DFT results

GGA-PBE run on Cu2ScAlO4 [C2/m] finished: average of the 6 shortest interatomic distances from the Sc site = 2.112 Å
GGA-PBEsol run on monoclinic Ge2Sc2Se2Te3 [Cm] finished: average of the 6 shortest interatomic distances from the Sc site = 2.839 Å
GGA-PBE run on LiScAs2O7 [C2] finished: average of the 6 shortest interatomic distances from the Sc site = 2.110 Å
PBE+D3(BJ) run on monoclinic SbScSeTe2 [C2/m] finished: average of the 6 shortest interatomic distances from the Sc site = 2.863 Å
GGA-PBE run on monoclinic zinc scandium aluminum oxide (Zn2ScAl3O8) [Cm] finished: average of the 6 shortest interatomic distances from the Sc site = 2.147 Å
r²SCAN run on ScAlNb2O8 [Cm] finished: average of the 6 shortest interatomic distances from the Sc site = 2.074 Å
GGA-PBE run on ScGa2AlO6 [Cm] finished: average of the 6 shortest interatomic distances from the Sc site = 2.119 Å
PBE+D3(BJ) run on monoclinic Sb2Sc2SeTe5 [Pm] finished: average of the 6 shortest interatomic distances from the Sc site = 2.876 Å
GGA-PBE run on tetragonal lanthanum iron scandium oxide (La2FeScO6) [P4/mmm] finished: average of the 6 shortest interatomic distances from the Sc site = 2.023 Å
GGA-PBE run on monoclinic GeO7Sc2Si [Cm] finished: average of the 6 shortest interatomic distances from the Sc site = 2.141 Å
PBE+D3(BJ) run on monoclinic S3Sb2Sc2Te3 [C2/m] finished: average of the 6 shortest interatomic distances from the Sc site = 2.784 Å
GGA-PBE run on monoclinic strontium scandium niobium oxide (Sr4ScNbO8) [C2/m] finished: average of the 6 shortest interatomic distances from the Sc site = 2.091 Å